crystal; space group; case; theory; average outward relaxation of the first-neighbor shell around the defect [Å]; maximum host-atom displacement [Å]
tetragonal IrLaSi3; I4mm; neutral Ir vacancy, supercell size: 25 atoms; DFT-r2SCAN; -0.008; 0.262
MgZn5O6; R3; neutral Zn vacancy (site 1 of 3), 24-atom cell; DFT-PBEsol; 0.205; 0.218
triclinic ordered Si2.25Ge0.75N4; P1; neutral Ge antisite on the Si site (site 4 of 9), supercell size: 28 atoms; DFT-PBEsol; 0.079; 0.092
monoclinic AlNbO4; C2/m; neutral O vacancy (site 1 of 4), 36-atom cell; DFT-PBE; -0.019; 0.146
hexagonal MoNbS4; P-6m2; neutral Mo vacancy, supercell size: 24 atoms; PBE+D3(BJ); 0.043; 0.059
LuNaSSe; I41md; neutral S vacancy, 32-atom cell; DFT-r2SCAN; -0.030; 0.201
B1 ClNa; -; neutral Na vacancy, supercell size: 32 atoms; DFT-PBEsol; 0.084; 0.084
tetragonal CsO12Os4Rb; I-4m2; neutral O vacancy (site 2 of 2), supercell size: 36 atoms; DFT-PBEsol; 0.199; 0.282
Ga2Al2PAs3; P-4m2; neutral Ga vacancy, under +0.5% of biaxial strain in the (001) plane (on the ordered crystal's own axes), 32-atom cell; DFT-PBEsol; -0.242; 0.267
Ga5AlAs6; R3; neutral As vacancy (site 4 of 4), 48-atom cell; DFT-PBE; -0.187; 0.442
hexagonal N2SnTi4Zn; P-6m2; neutral N vacancy, supercell size: 32 atoms; DFT (LDA); 0.037; 0.049
RhPtAl2; P4/mmm; neutral Rh-on-Pt antisite, under -2.25% of biaxial strain in the (001) plane, 32-atom cell; DFT-PBEsol; -0.019; 0.048
tetragonal ordered Hf0.5Ti0.5O2; I-4m2; neutral Ti vacancy, supercell size: 30 atoms; DFT-PBEsol; 0.175; 0.828
Ca3Ag3P2As; P31m; neutral Ag vacancy, 27-atom cell; DFT-PBEsol; -0.021; 0.161
Cd2SeTe; P-4m2; neutral Cd vacancy, 32-atom cell; DFT-PBEsol; -0.265; 0.393
monoclinic ordered Ge0.75Si0.25O2; C2/m; neutral Ge antisite on the Si site, supercell size: 48 atoms; DFT-r2SCAN; 0.073; 0.082
tetragonal CSi3; P-4m2; neutral C vacancy, supercell size: 32 atoms; DFT-PBEsol; -0.161; 0.295
WTiIr2O8; Immm; neutral O vacancy (next to 1 Ir, 1 Ti and 1 W), 24-atom cell; DFT-r2SCAN; -0.254; 0.608
ScAl3O6; P-3m1; neutral Sc vacancy, 40-atom cell; DFT-PBEsol; 0.153; 0.153
TbYGa4; P6/mmm; neutral Y-on-Tb antisite, 24-atom cell; DFT-PBEsol; 0.005; 0.014
CuAu-ordered In0.5Ga0.5Sb; P-4m2; neutral Ga antisite on the In site, supercell size: 32 atoms; DFT (LDA); -0.128; 0.128
tetragonal ordered Hf0.75Zr0.25O2; I-42m; neutral Hf vacancy (site 1 of 2), supercell size: 24 atoms; DFT-PBEsol; 0.274; 0.360
hexagonal AlInS3; P6_3/mmc; neutral S vacancy (4-fold site), supercell size: 30 atoms; DFT-PBEsol; 0.019; 0.988
tetragonal ordered Hf0.75Zr0.25N; P4/mmm; neutral N vacancy (next to 2 Hf and 4 Zr), supercell size: 32 atoms; DFT-r2SCAN; 0.000; 0.056
orthorhombic ordered Si0.5Sn0.5; Imm2; neutral Sn vacancy (site 1 of 3), supercell size: 30 atoms; DFT-r2SCAN; -0.797; 2.583
hexagonal ordered W0.25Mo0.75S2; P-6m2; neutral W antisite on the Mo site (site 1 of 2), supercell size: 48 atoms; rVV10; -0.001; 0.006
In3AlN4; P3m1; neutral N vacancy (site 4 of 4), 32-atom cell; DFT-PBEsol; -0.075; 0.093
A15 Mo3Si; Pm-3n; neutral Si vacancy, 32-atom cell; DFT (LDA); -0.029; 0.030
orthorhombic MgO4S; Cmcm; neutral O vacancy (3-fold site), supercell size: 36 atoms; DFT-r2SCAN; -0.119; 0.195
KLiTa2O6; C2; neutral Ta vacancy (site 1 of 2), 30-atom cell; DFT-PBEsol; -0.030; 1.160
cubic AsB; F-43m; neutral As antisite on the B site, supercell size: 54 atoms; DFT-PBEsol; 0.311; 0.311
trigonal ordered GaSe0.75S0.25; P3m1; neutral S vacancy, supercell size: 32 atoms; PBE+D3(BJ); -0.145; 0.145